Calculated properties

crystal, symmetry, system, theory, remark, "classical electron-capture energy barrier from the crossing of the configuration-coordinate curves, initial charge -3 [eV]", "Marcus-theory energy barrier to electron capture, initial charge -3 [eV]"
monoclinic HfO2, P21/c, "vacancy of Hf, net spin 1 μB at charge -3 and 0 μB at charge -4", HISS, "one charge is never the lowest (negative U); such barriers missed their lab check, and real ones can be far lower", 0.81, 0.86